{"formula": "Hf2TiO6", "sg": "P42/mnm", "xc": "r²SCAN", "density [g/cm³]": 7.82, "energy above competing phases [meV/atom]": 50, "cohesive energy [eV/atom]": 7.42}
{"formula": "Mn3Pd5(221) surface", "sg": "Cmmm", "xc": "r²SCAN", "work function [eV]": 4.57}
{"formula": "Sb3O4F", "sg": "P2/c", "xc": "diffusion Monte Carlo on cohesion (with LDA's fixed nodes, against r2SCAN+rVV10)", "correction by diffusion Monte Carlo to the cohesive energy [eV per atom]": -0.15}
{"formula": "SrPdSn", "sg": "Pnma", "case": "no spin", "xc": "r²SCAN", "density [g/cm³]": 6.98, "cohesive energy [eV/atom]": 3.84, "states at Fermi level [per eV per atom]": 0.39}